compound, space group, case, functional, remark, result
alpha-Al2O3, -, "arsenic substituting for aluminum (As_Al), minimum-energy configuration at every charge state", HSE06, the supercell may bias an open shell's anisotropy; not checked against measurements, transition level above the valence band top at a hydrostatic volume change of -1.5% (0/-1) 6.162 eV; transition level above the valence band top at a hydrostatic volume change of +1.5% (0/-1) 5.994 eV; transition level above the valence band top at -2% biaxial strain in the (001) plane (0/-1) 6.295 eV; transition level above the valence band top at +2% biaxial strain in the (001) plane (0/-1) 5.685 eV; transition level above the valence band top at -1% strain under uniaxial stress along [100] (0/-1) 6.111 eV; transition level above the valence band top at +1% strain under uniaxial stress along [100] (0/-1) 6.006 eV
4H-SiC, -, "vacancy–hydrogen complex (V_C–H_i), minimum-energy configuration at every charge state", HSE06, not checked against measurements, transition level above the valence band top at a hydrostatic volume change of -1.5% (+1/0) 2.030 eV; transition level above the valence band top at a hydrostatic volume change of +1.5% (+1/0) 2.021 eV; transition level above the valence band top at -1% strain under uniaxial stress along [100] in the most favourable orientation (+1/0) 1.911 eV; transition level above the valence band top at +1% strain under uniaxial stress along [100] in the most favourable orientation (+1/0) 1.978 eV
monoclinic ZrO2, P21/c, "Mg on Zr's site next to a vacancy of O, in its lowest form at each charge", HSE06, the supercell may bias an open shell's anisotropy; a doubtful electronic state; its two charges lie on unlike sites or axes; not checked against measurements, transition level above the valence band top at a hydrostatic volume change of -1.5% (-1/-2) 4.934 eV; transition level above the valence band top at a hydrostatic volume change of +1.5% (-1/-2) 4.895 eV; transition level above the valence band top at -2% biaxial strain in the (001) plane (-1/-2) 5.060 eV; transition level above the valence band top at +2% biaxial strain in the (001) plane (-1/-2) 4.783 eV; transition level above the valence band top at -1% strain under uniaxial stress along [100] (-1/-2) 4.948 eV; transition level above the valence band top at +1% strain under uniaxial stress along [100] (-1/-2) 4.876 eV
wurtzite AlN, -, "lithium–titanium complex (Li_Al–Ti_Al), minimum-energy configuration at every charge state", HSE06, not checked against measurements, transition level above the valence band top at a hydrostatic volume change of -1.5% (-1/-2) 4.607 eV; transition level above the valence band top at a hydrostatic volume change of +1.5% (-1/-2) 4.494 eV; transition level above the valence band top at -2% biaxial strain in the (001) plane (-1/-2) 4.919 eV; transition level above the valence band top at +2% biaxial strain in the (001) plane (-1/-2) 4.171 eV; transition level above the valence band top at -1% strain under uniaxial stress along [100] in the most favourable orientation (-1/-2) 4.625 eV; transition level above the valence band top at +1% strain under uniaxial stress along [100] in the most favourable orientation (-1/-2) 4.490 eV
α-quartz SiO2, -, "nitrogen substituting for oxygen (N_O), minimum-energy configuration at every charge state", HSE06, the supercell may bias an open shell's anisotropy; not checked against measurements, transition level above the valence band top at a hydrostatic volume change of -1.5% (+1/0) 1.338 eV; transition level above the valence band top at a hydrostatic volume change of +1.5% (+1/0) 1.344 eV; transition level above the valence band top at -2% biaxial strain in the (001) plane (+1/0) 1.352 eV; transition level above the valence band top at +2% biaxial strain in the (001) plane (+1/0) 1.323 eV; transition level above the valence band top at -1% strain under uniaxial stress along [100] in the most favourable orientation (+1/0) 1.343 eV; transition level above the valence band top at +1% strain under uniaxial stress along [100] in the most favourable orientation (+1/0) 1.333 eV
InGaZnO4, P2/m, "tin–vacancy complex (Sn_In–V_Ga), cation-ordered structure, lowest-energy configuration for each charge state", HSE06, the supercell may bias an open shell's anisotropy; its two charges lie on unlike sites or axes; not checked against measurements, transition level above the valence band top at a hydrostatic volume change of -1.5% (-1/-2) 1.339 eV; transition level above the valence band top at a hydrostatic volume change of +1.5% (-1/-2) 1.360 eV; transition level above the valence band top at -2% biaxial strain in the (001) plane (-1/-2) 1.487 eV; transition level above the valence band top at +2% biaxial strain in the (001) plane (-1/-2) 1.197 eV; transition level above the valence band top at -1% strain under uniaxial stress along [100] (-1/-2) 1.357 eV; transition level above the valence band top at +1% strain under uniaxial stress along [100] (-1/-2) 1.341 eV
wurtzite GaN, P63mc, "Sb on Ga's site, in its lowest form at each charge", HSE06, not checked against measurements, transition level above the valence band top at a hydrostatic volume change of -1.5% (+1/0) 2.779 eV; transition level above the valence band top at a hydrostatic volume change of +1.5% (+1/0) 2.727 eV; transition level above the valence band top at -2% biaxial strain in the (001) plane (+1/0) 2.631 eV; transition level above the valence band top at +2% biaxial strain in the (001) plane (+1/0) 2.792 eV; transition level above the valence band top at -1% strain under uniaxial stress along [100] (+1/0) 2.695 eV; transition level above the valence band top at +1% strain under uniaxial stress along [100] (+1/0) 2.752 eV
monoclinic HfO2, -, "ruthenium interstitial defect (Ru_i), minimum-energy configuration at every charge state", HSE06, the spin is unsure; the supercell may bias an open shell's anisotropy; not checked against measurements, transition level above the valence band top at a hydrostatic volume change of -1.5% (+2/+1) 2.694 eV; transition level above the valence band top at a hydrostatic volume change of +1.5% (+2/+1) 2.723 eV; transition level above the valence band top at -2% biaxial strain in the (001) plane (+2/+1) 2.729 eV; transition level above the valence band top at +2% biaxial strain in the (001) plane (+2/+1) 2.725 eV; transition level above the valence band top at -1% strain under uniaxial stress along [100] (+2/+1) 2.735 eV; transition level above the valence band top at +1% strain under uniaxial stress along [100] (+2/+1) 2.665 eV
β-Si3N4, -, "phosphorus–hydrogen complex (P_Si–H_i), minimum-energy configuration at every charge state", HSE06, the pair may not be bound; not checked against measurements, transition level above the valence band top at a hydrostatic volume change of -1.5% (+2/0) 2.335 eV; transition level above the valence band top at a hydrostatic volume change of +1.5% (+2/0) 2.265 eV; transition level above the valence band top at -2% biaxial strain in the (001) plane (+2/0) 2.453 eV; transition level above the valence band top at +2% biaxial strain in the (001) plane (+2/0) 2.126 eV; transition level above the valence band top at -1% strain under uniaxial stress along [100] in the most favourable orientation (+2/0) 2.313 eV; transition level above the valence band top at +1% strain under uniaxial stress along [100] in the most favourable orientation (+2/0) 2.277 eV
HfZrO4, Pc, "Ti on Hf's site next to interstitial H, an ordered alloy, in its lowest form at each charge", HSE06, the supercell may bias an open shell's anisotropy; not checked against measurements, transition level above the valence band top at a hydrostatic volume change of -1.5% (+1/0) 3.426 eV; transition level above the valence band top at a hydrostatic volume change of +1.5% (+1/0) 3.310 eV; transition level above the valence band top at -2% biaxial strain in the (001) plane (+1/0) 3.455 eV; transition level above the valence band top at +2% biaxial strain in the (001) plane (+1/0) 3.352 eV; transition level above the valence band top at -1% strain under uniaxial stress along [100] (+1/0) 3.348 eV; transition level above the valence band top at +1% strain under uniaxial stress along [100] (+1/0) 3.380 eV
diamond cubic Si, -, "substitutional palladium atom (Pd_Si), minimum-energy configuration at every charge state", HSE06, the spin is unsure, transition level above the valence band top at a hydrostatic volume change of -1.5% (+1/0) 0.319 eV; transition level above the valence band top at a hydrostatic volume change of +1.5% (+1/0) 0.339 eV; transition level above the valence band top at -2% biaxial strain in the (001) plane in the most favourable orientation (+1/0) 0.020 eV; transition level above the valence band top at +2% biaxial strain in the (001) plane in the most favourable orientation (+1/0) 0.104 eV; transition level above the valence band top at -1% strain under uniaxial stress along [110] in the most favourable orientation (+1/0) 0.204 eV; transition level above the valence band top at +1% strain under uniaxial stress along [110] in the most favourable orientation (+1/0) 0.271 eV
zinc-blende SiGe, -, "vanadium interstitial defect, alloy with ordered site occupancies, energetically preferred defect structure taken separately for each charge", HSE06, the spin is unsure; not checked against measurements, transition level above the valence band top at a hydrostatic volume change of -1.5% (+2/+1) 0.409 eV; transition level above the valence band top at a hydrostatic volume change of +1.5% (+2/+1) 0.423 eV; transition level above the valence band top at -2% biaxial strain in the (001) plane in the most favourable orientation (+2/+1) 0.270 eV; transition level above the valence band top at +2% biaxial strain in the (001) plane in the most favourable orientation (+2/+1) 0.227 eV; transition level above the valence band top at -1% strain under uniaxial stress along [110] in the most favourable orientation (+2/+1) 0.337 eV; transition level above the valence band top at +1% strain under uniaxial stress along [110] in the most favourable orientation (+2/+1) 0.371 eV